Simulation summary

Compound; Case; Functional; Remark; Vacuum level shift relative to the unmodified surface, referenced to the electrostatic potential deep in the slab [eV]
S/Ge(100), coverage 1.6 S nm⁻², adsorbed on the clean p(2×2) buckled-dimer reconstruction; 1.28 nm² cell; RPBE//r2SCAN+rVV10; "a rebuilt layer, which a real surface needn't reach; r2SCAN+rVV10 missed its lab check on level shifts"; 0.10
pristine monoclinic WO3(001) slab after swapping 1.8 O atoms per nm² for 2 F atoms each; 1.08 nm² cell; HSE06//r2SCAN+rVV10; -; 0.74
rearranged OH-terminated amorphous SiO2 after adsorption of 2.8 HF/nm²; 1.45 nm² cell; rev-vdW-DF2//r2SCAN+rVV10; "a rebuilt layer, which a real surface needn't reach; one patch of a glass that a learned potential made"; 0.48
4H-SiC(000-1) with one H per top C atom, after an uptake of 8.1 H nm⁻²; 0.98 nm² cell; HSE06//r2SCAN+rVV10; "a rebuilt layer, which a real surface needn't reach; on the hexagonally stacked one of this polytype's two terraces; r2SCAN+rVV10 missed its lab check on level shifts"; 0.60
GaN(0001), with three F for every four top Ga atoms, after replacing 5.7 N per nm² by 3 F each; 1.05 nm² cell; rev-vdW-DF2//r2SCAN+rVV10; "a rebuilt layer, which a real surface needn't reach; the polar slab has an unscreened field"; 0.64
β-Si3N4(10-10) with 4.5 NH2 and 4.5 NH per nm², in which F has replaced 3.0 NH2 per nm²; 1.32 nm² cell; RPBE//r2SCAN+rVV10; -; 0.93
initially bare tetragonal SrTiO3(001), SrO-ended, after adsorbing 5.0 HCl per nm²; 1.21 nm² cell; RPBE//r2SCAN+rVV10; a rebuilt layer, which a real surface needn't reach; 2.59
diamond(100)-(2×1), with one H on each dimer atom, after adsorbing 2.0 HCl per nm²; 1.01 nm² cell; RPBE//r2SCAN+rVV10; "a rebuilt layer, which a real surface needn't reach; r2SCAN+rVV10 missed its lab check on level shifts"; 0.70
hydroxylated bixbyite Y2O3(111), with 3.1 bridging OH per nm², after replacing 1.0 OH per nm² by Br; 1.94 nm² cell; RPBE//r2SCAN+rVV10; -; 0.76
AlN(10-10) terminated by one NH2 per top Al and one H per top N, after NH2→Br substitution of 2.2 per nm²; 0.93 nm² cell; rev-vdW-DF2//r2SCAN+rVV10; -; 0.91
initially bare rutile SnO2(110), after replacing 1.6 O per nm² by 2 Br each; 1.29 nm² cell; rev-vdW-DF2//r2SCAN+rVV10; sensitive to the slab's thickness; 0.06
H-passivated Si0.5Ge0.5(100)-2×1 (1 H/dimer atom) at an added O coverage of 13.1 atoms nm⁻²; 1.23 nm² cell; RPBE//r2SCAN+rVV10; "a rebuilt layer, which a real surface needn't reach; one random arrangement of the alloy; r2SCAN+rVV10 missed its lab check on level shifts"; 0.37
clean (110) surface of rutile-phase GeO2 following HF adsorption to a coverage of 2.8 molecules/nm²; 1.07 nm² cell; RPBE//r2SCAN+rVV10; sensitive to the slab's thickness; -0.17
hydroxyl-terminated monoclinic-phase ZrO2(001) carrying 7.5 bridging OH groups per nm², after 7.5 OH groups per nm² were each replaced by one F; 1.07 nm² cell; rev-vdW-DF2//r2SCAN+rVV10; -; 0.87
hydroxylated h-La2O3(0001) (rearranged, surface OH) after OH → Br substitution at 10.0 nm⁻²; 1.20 nm² cell; rev-vdW-DF2//r2SCAN+rVV10; a rebuilt layer, which a real surface needn't reach; 2.60